First-principles data

Formula	System	Theory	Remark	Thermodynamic threshold (T = 0 K) [eV]
the gas-phase dissociative electron attachment e⁻ + NbF2Cl2 → NbF2Cl + Cl⁻	-	CCSD(T)//ωB97X-D3(BJ)	not checked against measurements	0.53
gas-phase EI fragmentation pathway RuF₃(OH) + e⁻ → RuF₂(OH) + F⁺ + 2e⁻	-	ωB97M-V//ωB97X-D3(BJ)	not checked against measurements; a ground state's spin is unsure	20.74
the gas-phase dissociative ionization e⁻ + SbF2Br → SbF2 + Br⁺ + 2 e⁻	-	ωB97M-V//ωB97X-D3(BJ)	not checked against measurements	14.64
dissociation of an isolated BCl₂Br molecule into BCl₂ and Br⁻ upon capture of a free electron	-	CCSD(T)//ωB97X-D3(BJ)	not checked against measurements	0.97
gas-phase electron-impact dissociative ionization e + InH(OH) → In(OH)⁺ + H + 2e	-	ωB97M-V//ωB97X-D3(BJ)	not checked against measurements	10.00
the gas-phase dissociative electron attachment e⁻ + SiMe2(NEt2) → SiMe(NEt2) + CH3⁻	-	r2SCAN-D4//ωB97X-D3(BJ)	not checked against measurements	2.25
gas-phase dissociative ionization e⁻ + SiMeCl2 → SiCl2⁺ + CH3 + 2 e⁻	-	CCSD(T)//ωB97X-D3(BJ)	not checked against measurements	11.62
ion-pair production in the gas phase (e + SnBr₃I → SnBr₃⁺ + I⁻ + e)	-	r2SCAN-D4//ωB97X-D3(BJ)	not checked against measurements	7.58
dissociative electron attachment to gas-phase NiO(OH) forming OH⁻ and NiO	-	r2SCAN-D4//ωB97X-D3(BJ)	not checked against measurements	1.92
gas-phase electron-impact dissociative ionization e + SiHClI₂ → SiHClI⁺ + I + 2e	-	PBE0-D3(BJ)//ωB97X-D3(BJ)	not checked against measurements	10.67
gas-phase ion-pair formation e⁻ + SiH3(OtBu) → SiH3⁻ + OtBu⁺ (rearranged) + e⁻	-	ωB97M-V//ωB97X-D3(BJ)	not checked against measurements	9.14
gas-phase dissociative electron attachment e⁻ + NbMe4 → NbMe3⁻ + CH3	-	r2SCAN-D4//ωB97X-D3(BJ)	not checked against measurements	1.98
CuF⁻ + H dissociation channel of electron attachment to an isolated CuHF molecule	-	r2SCAN-D4//ωB97X-D3(BJ)	not checked against measurements	0.61
dissociative electron capture by gaseous AlH₂(PH₃) to form the AlH₂⁻ anion and neutral PH₃	-	CCSD(T)//ωB97X-D3(BJ)	not checked against measurements	-0.55
the gas-phase dissociative electron attachment e⁻ + Hdmae → (CH3)2NCHCH2OH + H⁻	parent molecule: 2-dimethylaminoethanol	PBE0-D3(BJ)//ωB97X-D3(BJ)	not checked against measurements	3.12
gas-phase dissociative electron attachment e⁻ + SiMe2F → SiMeF⁻ + CH3	-	B2GP-PLYP-D3(BJ)//ωB97X-D3(BJ)	not checked against measurements	2.00